Computed values

r²SCAN+rVV10 gives anatase TiO2 with 3 B for Ti and 1 interstitial B in 16 formula units (lowest arrangement found, stress-free, space group P1, the ideal anatase cell's axes a ≤ b) (remark: this method missed its lab check) an a-axis soft-mode frequency of 311 cm⁻¹, a soft TO mode frequency for E ∥ b of 290 cm⁻¹, a polar soft-mode frequency ω_SM along c of 359 cm⁻¹, a soft-mode share of the a-axis lattice permittivity of 0.10, a soft-mode fraction of the ionic dielectric constant along b of 0.05 and a Δε_soft/ε_ion along c of 0.17.

r²SCAN+rVV10 predicts that perovskite SrZrO3 with 2 Nd for Sr and 1 Sr vacancy in 8 formula units (lowest arrangement found, stress-free, space group Pm, pseudocubic axes a ≤ b ≤ c) (remark: this method missed its lab check) has an a-axis soft-mode frequency of 92 cm⁻¹, a soft TO mode frequency for E ∥ b of 200 cm⁻¹, a polar soft-mode frequency ω_SM along c of 196 cm⁻¹, a soft-mode share of the a-axis lattice permittivity of 0.14, a soft-mode fraction of the ionic dielectric constant along b of 0.10 and a Δε_soft/ε_ion along c of 0.11.